First-principles data

According to r²SCAN+rVV10, SrNiAgZn (No. 160) has a DOS within ~0.2 eV of E_F of 0.457 states/eV per atom and an average electron speed at the Fermi level of 5.555 10⁵ m/s. At the vdW-DF-cx level, Sc₃As₂S (No. 71) ((100) plane strained biaxially by -1%) (remark: doubtful: the average over energy may be far from the value at the Fermi level itself, and can even change the other way) shows a DOS within ~0.2 eV of E_F of 0.305 states/eV per atom. At the AM05 level, CuIn₂ (No. 123) shows a DOS within ~0.2 eV of E_F of 0.344 states/eV per atom and an average electron speed at the Fermi level of 11.59 10⁵ m/s. At the r²SCAN+rVV10 level, TiNi (P4/nmm) shows a DOS within ~0.2 eV of E_F of 1.198 states/eV per atom and an average electron speed at the Fermi level of 2.009 10⁵ m/s. At the r²SCAN+D3(BJ)-ATM+SOC level, La2CdCu (Pm) (on the lattice of La2AuCu) shows a DOS within ~0.2 eV of E_F of 0.975 states/eV per atom and an average electron speed at the Fermi level of 2.665 10⁵ m/s. At the LDA (VWN) level, CoPdAg₂In (No. 156) ((0001) plane strained biaxially by +2.4%) shows a DOS within ~0.2 eV of E_F of 1.384 states/eV per atom, a spin polarisation near the Fermi level of -73.96 % and a largest local spin magnetic moment μ_spin of 1.818 Bohr magnetons. According to WC, HfRh₄Zn₂Ga (No. 123) has a DOS within ~0.2 eV of E_F of 0.208 states/eV per atom. According to HSE06, Ti5NbC3 (P31m) has a DOS within ~0.2 eV of E_F of 0.537 states/eV per atom. At the r2SCAN level, NaAlSi (P-6m2) shows a DOS within ~0.2 eV of E_F of 0.199 states/eV per atom and an average electron speed at the Fermi level of 4.566 10⁵ m/s. At the r2SCAN level, BaAgZnGa₂ (No. 119) shows a DOS within ~0.2 eV of E_F of 0.504 states/eV per atom, a direction-averaged Drude plasma frequency of 4.796 eV, an intraband plasma frequency ω_p (E ∥ ab) of 4.494 eV, a c-axis unscreened plasma energy of 5.349 eV, a direction-averaged ρλ of 15.83 10⁻¹⁶ Ω m² and a ρλ perpendicular to the c-axis of 16.02 10⁻¹⁶ Ω m². At the LDA level, HfV3Ga2C2 (P3m1) shows a DOS within ~0.2 eV of E_F of 0.535 states/eV per atom. According to HSE06, Zr₃Ag (No. 223) has a DOS within ~0.2 eV of E_F of 0.820 states/eV per atom. According to r²SCAN+SOC, manganese disilicide (No. 180) has a DOS within ~0.2 eV of E_F of 0.277 states/eV per atom, a largest local spin magnetic moment μ_spin of 1.191 Bohr magnetons and a maximum absolute m_orb over all atomic sites of 0.004 Bohr magnetons. According to PBEsol, Ni₅Ag (No. 123) (keeping the Ni₅Cu lattice) has a DOS within ~0.2 eV of E_F of 1.394 states/eV per atom, a spin polarisation near the Fermi level of -73.00 % and a largest local spin magnetic moment μ_spin of 0.654 Bohr magnetons. At the PBEsol level, YLaSi2 (Pmc21) (on the lattice of CaLaSi2) shows a DOS within ~0.2 eV of E_F of 0.680 states/eV per atom. At the HISS level, SrAg₂AlGe (No. 44) shows a DOS within ~0.2 eV of E_F of 0.336 states/eV per atom.